DFT results

Within DFT (r2SCAN), NiZnSn (space group P4/nmm) is found to have an interband imaginary permittivity ε″ at 0.5 eV of 32, an interband imaginary permittivity ε″ at 0.75 eV of 33, an interband imaginary permittivity ε″ at 1 eV of 22, an interband imaginary permittivity ε″ at 1.25 eV of 15, an interband imaginary permittivity ε″ at 1.5 eV of 13 and an interband imaginary permittivity ε″ at 2 eV of 16.